DFT results

Ir(111) with an adlayer of B atoms, 1.03 nm² cell | rev-vdW-DF2 (remark: the surface itself rearranges) | work function for an areal density of 13.6 adsorbates per nm² 5.44 eV | mean Bader charge per adsorbate at 13.6 per nm² 0.15 e | work function for an areal density of 15.5 adsorbates per nm² 5.37 eV | mean Bader charge per adsorbate at 15.5 per nm² 0.14 e | work function for an areal density of 17.4 adsorbates per nm² 5.29 eV | mean Bader charge per adsorbate at 17.4 per nm² 0.12 e
Cu interstitial in a-Ta$_{2}$N, relaxed from the largest voids, mean over sites | DFT-r2SCAN (remark: not checked against measurements; a learned potential made the glass; the glass settled further at some sites) | E$_{sol}$ vs. bulk Cu 0.00 eV
YAuGe in P63mc, r2SCAN structure | LAK + Boltzmann transport with a constant mean free path (remark: the same calculation in r2SCAN missed its lab check; the mean Hall coefficient's sign depends on the scattering that is assumed; so anisotropic that a polycrystal's value can lie far from the mean) | initial slope dρ_H/dB of the ordinary Hall resistivity for B ∥ a at 295 K (negative if electron-like) -31.4 ×10⁻¹⁰ m³/C | low-field ordinary Hall coeff. (295 K, B ∥ c, n-type negative) 10.3 ×10⁻¹⁰ m³/C | 295 K ordinary Hall coeff. (low field, avg. over directions, − for electrons, + for holes) -17.5 ×10⁻¹⁰ m³/C
C15 Cu$_{2}$Mg | TASK (remark: not checked against measurements) | total Fermi surface area, summed over both spins 38.6 Å⁻² | v$_{F}$ (Fermi-surface average) 10.2 ×10⁵ m/s | N(E$_{F}$) 0.358 states/(eV atom)